First-principles data

Within RPBE, Br solute at the Σ3 (111)[1$\bar{1}$0] STGB in fcc Cu (one impurity atom per 0.66 nm²) (remark: the same calculation in r2SCAN missed its lab check) is found to have a segregation energy at the most stable site, relative to a substitutional site in bulk Cu (negative = favorable segregation) of 0.02 eV.